DFT results

r²SCAN with semicore states run on a-In–Ga–Zn–O with cation ratio In:Ga:Zn = 2:3:1, O atom (bonded to 1 In, 2 Ga and 1 Zn at 1.90 to 2.50 Å), defect-free, quenched sample 1 (remark: such values missed their lab check; a learned potential made the glass) finished: quadrupole coupling C_Q of ¹⁷O = 3.32 MHz
r2SCAN run on TiN [Fm-3m], in compression along [110], other stresses relaxed finished: volume change (at 12% compressive strain) = -6.6 %, volume change (at 14% compressive strain) = -7.7 %, volume change (at 16% compressive strain) = -8.8 %, volume change (at 18% compressive strain) = -9.6 %
RPBE on rescaled r²SCAN geometries run on cubic Al3Sc [No. 221], free-standing (100) slab, 1.02 nm thick,, 5 atomic layers, both faces Al-terminated, with 6 H atoms/nm² adsorbed in an ordered layer on the top face, 300 K, current along [010] (remark: not checked against measurements) finished: ballistic conductance per width = 7.89 G₀/nm, ballistic conductance per cross-sectional area = 0.591 ×10¹⁵ S/m², ratio to the bulk's ballistic conductance per area = 1.03, ratio to the bulk's conductivity (at the same constant relaxation time) = 0.784, ratio to the clean film's ballistic conductance (along the same crystal direction) = 1.10
ωB97M-V//ωB97X-D3(BJ) run on Cl⁺ elimination from LaCl2Br⁺ in vacuum to yield LaClBr (remark: not checked against measurements) finished: dissociation energy at 0 K = 8.65 eV
ωB97M-V without VV10//ωB97X-D3(BJ) run on gaseous HfCl(OMe), name: chloro(methoxo)hafnium (remark: the spin-orbit correction may lower a closed shell slightly too much) finished: dipole moment = 3.25 D
rev-vdW-DF2 run on C6H6 adsorbed on Si-terminated C54-TiSi2(111) (remark: this method missed its lab check) finished: adsorption energy (negative if bound) = -0.48 eV, formation energy (against CH4(g) and H2(g)) = 5.89 eV
ωB97X-D3(BJ) run on gaseous Ti(SH)3⁺, singlet, cation of: tris(sulfanyl)titanium finished: Hirshfeld charge on the Ti atom = 0.63 e, Hirshfeld charge on each sulfanyl ligand = 0.12 e
r²SCAN+rVV10 run on wurtzite AlN with Hf on 6.25% of the cation sites and compensating vacancies on 2.08% of the cation sites, (0001) film at -1% biaxial strain, one quasi-random Al44Hf3N48 cell, single domain (remark: not checked against measurements) finished: piezoelectric constant e33 = 1.49 C/m², piezoelectric constant e31 = -0.62 C/m², piezoelectric constant e15 = -0.40 C/m², piezoelectric constant e31,f of a clamped film = -1.09 C/m²
r²SCAN+rVV10//rev-vdW-DF2 run on TiSi [Pnma], (210) surface, outer planes as cut: Si2/Ti2/Ti2/Si2 at depths of 0.0/0.1/0.6/0.8 Å, axes: 6.5 × 3.6 × 5.0 Å (remark: not checked against measurements) finished: surface energy = 1.83 J/m²
r²SCAN+rVV10 run on tetragonal BaTiO3 with Sn replacing Ti at the 180° domain wall on (100), with a and b clamped to SrTiO3, charge 0, defect at (0.5, 0.5, 0.5) of the non-polar parent's cell, one defect per 65 Å² of wall finished: shortest bond of Sn (at its best place at the wall) = 2.01 Å, Bader charge of Sn (at its best place at the wall) = 2.57 e, shortest bond of Sn (in its preferred domain) = 2.01 Å, Bader charge of Sn (in its preferred domain) = 2.57 e
PBEsol run on Al3Zr [Pm-3m], interstitial Zr (remark: the same calculation in r2SCAN missed its lab check on diffusion in compounds) finished: migration barrier = 1.88 eV, activation energy of diffusion, formation plus migration (stoichiometric crystal at 300 °C) = 5.42 eV
r²SCAN+rVV10 run on Ca-substituted polar orthorhombic HfO2 with Ca on 3.12% of cation sites and 1.56% of the O sites vacant to compensate it, clamped to the polar phase's (111) plane at -2% biaxial strain, in its own lowest orientation, one quasi-random Hf31CaO63 cell (remark: not checked against measurements) finished: energy relative to the polar Pca21 film = 0.0 meV per formula unit